Computed values

CdSnMgO₃ [Pmm2, no. 25], at 12 GPa / r²SCAN / directionally averaged hole effective mass (harmonic mean): 1.048 m₀
TlGaSe2 [I222] / PBE (remark: doubtful: the gap is so narrow that the bands may be inverted) / directionally averaged hole effective mass (harmonic mean): 0.533 m₀
SnSb₂O₆ [R3, no. 146], +1.5% uniaxial strain along [11-20], other dimensions held / LDA (remark: doubtful) / directionally averaged hole effective mass (harmonic mean): 2.377 m₀
Cu₃TeS₃Cl [R3m, no. 160] / WC / directionally averaged hole effective mass (harmonic mean): 0.831 m₀
Pb3MgSnS5 [I4mm] / PBEsol / directionally averaged hole effective mass (harmonic mean): 0.198 m₀
InS, sheet, +1.5% uniaxial strain in its plane, at right angles to a shortest lattice vector, other dimensions held / LDA (remark: doubtful) / directionally averaged hole effective mass (harmonic mean): 3.095 m₀
GaP [R3̄m, no. 166], at 12 GPa / PBE / directionally averaged hole effective mass (harmonic mean): 0.253 m₀ [measured: GaP (F-43m) at ambient pressure: hole mass = 0.5 m_e (mean value)]
LiPS₃ [C2/m, no. 12] / mBJ (remark: doubtful) / directionally averaged hole effective mass (harmonic mean): 1.305 m₀
Zn4S3Te [Cm], at 2 GPa / GLLB-SC (remark: doubtful) / directionally averaged hole effective mass (harmonic mean): 0.372 m₀
tetragonal Ruddlesden-Popper Sr₃Hf₂O₇, -1% uniaxial strain along [110] / PBEsol / directionally averaged hole effective mass (harmonic mean): 1.354 m₀ / ΔE vs. the undeformed cell: 0.963 meV/atom / uniaxial stress (tension positive): -1.993 GPa
ZnAl₂O₄ spinel [Fd3̄m, no. 227], -3% biaxial strain in the (001) plane / PBE / directionally averaged hole effective mass (harmonic mean): 1.193 m₀ / ΔE vs. the undeformed cell: 15.74 meV/atom / average of the two in-plane principal stresses (tension taken as positive): -8.636 GPa
GeSn2N4 [Pm], at 4 GPa / r²SCAN (remark: doubtful) / directionally averaged hole effective mass (harmonic mean): 1.805 m₀
NaNO2 [Imm2], -0.8% uniaxial strain along [010] / PBE (remark: doubtful) / directionally averaged hole effective mass (harmonic mean): 4.934 m₀
TaSbO₅ [I4mm, no. 107] / PBE (remark: doubtful) / directionally averaged hole effective mass (harmonic mean): 1.492 m₀
KBiTi₂O₆ [P4/mmm, no. 123], at 10 GPa / r²SCAN (remark: doubtful) / directionally averaged hole effective mass (harmonic mean): 1.487 m₀
m-HfO₂, +2% biaxial strain in the (001) plane, other dimensions held / PBE / directionally averaged hole effective mass (harmonic mean): 2.297 m₀ / ΔE vs. the undeformed cell: 14.08 meV/atom / average of the two in-plane principal stresses (tension taken as positive): 9.329 GPa
Na₂HgO₂ [I4/mmm, no. 139], +1.6% biaxial strain in the (001) plane / PW91 (remark: doubtful) / directionally averaged hole effective mass (harmonic mean): 1.962 m₀
Si8CGe7 [C2] / AM05 / directionally averaged hole effective mass (harmonic mean): 0.209 m₀
Si₃Ge₃N₈ [R3, no. 146], +1.5% uniaxial strain along [0001] / PBEsol (remark: doubtful) / directionally averaged hole effective mass (harmonic mean): 1.292 m₀
KScTi₂O₆ [Pmm2, no. 25] / LAK / directionally averaged hole effective mass (harmonic mean): 2.234 m₀
ScGaO₃ [R3c, no. 161], on the lattice of ScAlO3 / PBEsol / directionally averaged hole effective mass (harmonic mean): 1.944 m₀
InGa2Al2P5 [Imm2], -2.4% biaxial strain in the (010) plane / LDA / directionally averaged hole effective mass (harmonic mean): 0.268 m₀ / ΔE vs. the undeformed cell: 13.37 meV/atom / average of the two in-plane principal stresses (tension taken as positive): -4.278 GPa
W₂MoO₉ [P3̄m1, no. 164], -0.8% uniaxial strain along [0001] / PBEsol (remark: doubtful: the gap is so narrow that the bands may be inverted) / directionally averaged hole effective mass (harmonic mean): 1.679 m₀
Rb2KFeF6 [Fm-3m] / r²SCAN (remark: doubtful) / directionally averaged hole effective mass (harmonic mean): 3.146 m₀
BiGaO₃ [C2/m, no. 12] / PBEsol / directionally averaged hole effective mass (harmonic mean): 1.845 m₀
Sn₃Si₂GeO₁₂ [P2, no. 3], at 10 GPa / r²SCAN (remark: doubtful) / directionally averaged hole effective mass (harmonic mean): 5.747 m₀
Sr₂HfPbO₆ [Fm3̄m, no. 225] / r²SCAN / directionally averaged hole effective mass (harmonic mean): 1.259 m₀
Cu₂ScGaO₄ [P3̄m1, no. 164] / PBE (remark: doubtful) / directionally averaged hole effective mass (harmonic mean): 1.372 m₀
K₅AuAs₂ [P6₃/mmc, no. 194], +1.6% biaxial strain in the (10-10) plane, other dimensions held / PBEsol (remark: doubtful: the gap is so narrow that the bands may be inverted) / directionally averaged hole effective mass (harmonic mean): 2.301 m₀
fluorite CaF₂ / r²SCAN / directionally averaged hole effective mass (harmonic mean): 2.005 m₀
GeSi2 [P-3m1], -1.2% uniaxial strain along [1-100] / GFN1-xTB (tight binding) / directionally averaged hole effective mass (harmonic mean): 0.234 m₀ / ΔE vs. the undeformed cell: 1.163 meV/atom / uniaxial stress (tension positive): -1.369 GPa
m-ZrO₂, -1% uniaxial strain along [001] / PBEsol (remark: doubtful) / directionally averaged hole effective mass (harmonic mean): 2.946 m₀